Calculated properties

We ran RPBE on r2SCAN+rVV10 geometries on a shorted capacitor of polar (Pca21) Hf0.5Zr0.5O2 (001) between Mo(110) electrodes (8 cation planes thick, ordered alloy, bcc Mo strained to fit the film, abrupt single-domain model, polarization counted from cubic fluorite, with V in place of all the outermost cations and 1/2 O added for each outermost cation at its top interface, polarized away from the top interface) (remark: the same calculation in HSE06 missed its lab check; sensitive to spin) and found that its conduction-band offset from the electrode Fermi level (P away from the interface) is 1.97 eV, its electron Schottky barrier height with polarization pointing toward the interface is 1.29 eV, its hole barrier Φ_h at the interface with negative bound polarization charge is 2.20 eV and its hole barrier height for polarization directed toward the interface is 2.88 eV. When a nitrogen–carbon defect pair (N(O)–C(O)) in ordered Hf₀.₅Zr₀.₅O₂ in Pc, No. 7 (polar orthorhombic phase, Hf and Zr in alternate (001) planes, charge 0, spin 1/2, on the O site with 2 Hf and 2 Zr at a mean 2.19 Å and the O site with 2 Hf and 2 Zr at a mean 2.19 Å, about C1 symmetry, nucleus: Hf with 6 O at 2.02 to 2.22 Å and 1 N at 2.41 Å, 3.63 Å from the atom with the most spin) is calculated with PBEsol on HSE06 geometries, the N↑ − N↓ in the atom's Voronoi cell is 0.027 electrons. When the thermal ALD cycle NiCl₂ → purge → Al(CH₃)₃ → purge → H₂ → purge for Ni₂Al₃ on the Al-terminated (101̄1) surface of Ni₂Al₃ (doses: 10 Pa for 2 s then 100 Pa for 10 s then 100 Pa for 10 s, with 5 s purges) is calculated with a mean-field microkinetic model on optB88-vdW//rev-vdW-DF2 (worse than guessing on published processes) (remark: this model missed its lab check; growth may be false or begin too cold, as the functionals may put it too far downhill; growth from the precursor alone may be false; no growth of Ni2Al3, with solid C favoured), the net Al deposition per ALD cycle at 100 °C is 0.00 atoms/nm², the net Ni deposition per ALD cycle at 100 °C is 0.00 atoms/nm², the net Al deposition per ALD cycle at 200 °C is 0.022 atoms/nm² and the net Ni deposition per ALD cycle at 200 °C is 0.038 atoms/nm². We ran PBEsol with a finer k-mesh on r2SCAN+rVV10 geometries on a shorted metal-ferroelectric-metal structure of Pca2_1 ZrO₂(001) with Ag(111) as top and bottom electrodes (film: 8 cation layers, single domain, electrodes: FCC Ag strained to film, interfaces: abrupt, polarization reference: cubic fluorite) (remark: the same calculation in r2SCAN+rVV10 missed its lab check; the electrode is strained by up to 5.3%; includes any change in the interface's bonding) and found that its Δφ_Bn on switching P from pointing toward the electrode to pointing away from it is 0.06 eV. When the reaction NH2N(CH3)2(g) → NH2* + N(CH3)2* (dissociative adsorption; NH2 goes to the In atom and N(CH3)2 to the N atom) at two bonded surface atoms (bare In and bare N) on adsorbate-free InN(101̄0) (in-plane supercell area 1.61 nm²) is calculated with r2SCAN+rVV10 (remark: a carrier lies partly on the slab's underside), the ZPE correction to the activation barrier, relative to the adsorbed state is -0.06 eV, the ZPE correction to the transition state energy, referenced to the separated reactants is 0.03 eV, the ΔZPE_ads before reaction is 0.09 eV and the ZPE correction to the reaction energy, separated reactants → product is 0.00 eV. We ran LAK on r2SCAN geometries on C-substituted AlP (F-43m, 3.12% C occupancy on the P site, 7.6×10²⁰ cm⁻³) (periodic neutral impurities, r2SCAN lattice of the undoped host, spin-orbit coupling neglected) (remark: the same calculation in HSE06 missed its lab check) and found that its free-hole optical mass m_opt is 0.686 m_0 and its unscreened plasma energy ħω_p is 1.24 eV. When gaseous AlMe2(StBu) (name: (tert-butanethiolato)dimethylaluminium) is calculated with CCSD(T)//ωB97X-D3(BJ) (remark: not checked against measurements), the vertical IP is 8.88 eV, the adiabatic ionization energy is 8.37 eV, the AEA is 0.22 eV and the VDE (anion) is 1.18 eV. We ran binary-encounter-Bethe (BEB) theory on G0W0 levels//ωB97X-D3(BJ) on gaseous BCpMe2 (name: (cyclopentadienyl)dimethylborane) (remark: not checked against measurements) and found that its total electron-impact ionization cross section at 10 eV is 0.319 Å², its total electron-impact ionization cross section at 12 eV is 1.09 Å², its total electron-impact ionization cross section at 15 eV is 3.26 Å², its total electron-impact ionization cross section at 20 eV is 7.96 Å², its total electron-impact ionization cross section at 30 eV is 14.7 Å² and its total electron-impact ionization cross section at 50 eV is 20.0 Å².